| compound | system | method | remark | Morse-estimated fundamental ν_01 [cm-1] |
|---|---|---|---|---|
| amorphous InGaZnO4 surface with 6.9 OH groups per nm² | band of the O-H stretch of hydrogen-bonded OH bonded to two Zn (one mode per cell) at the reacting site after the step O-SiH2(NEt2)* + H2O → O-SiH2(OH)* + HNEt2 (earlier: SiH2(NEt2)2 binds at O-H and loses NEt2 as HNEt2), lateral cell size 1.2 nm² | r²SCAN+rVV10 | such values missed their lab check in r2SCAN+rVV10; one small patch, and a learned potential made the glass; the product may have lower forms; rough for a hydrogen-bonded group | 3448 |
| alpha-cristobalite SiO2 (101) surface carrying 4.9 × 10¹⁴ single silanols/cm² | band of the free N-H stretch of hydrogen-bonded NH2 bonded to Mo (one mode per cell) at the reacting site after the step O-MoOCl3* + NH3 → O-MoOCl2(NH2)* + HCl (earlier: MoOCl4 binds at O-H and loses Cl as HCl), lateral cell size 1.6 nm² | r²SCAN+rVV10 | such values missed their lab check in r2SCAN+rVV10; the product may have lower forms; rough for a hydrogen-bonded group | 3382 |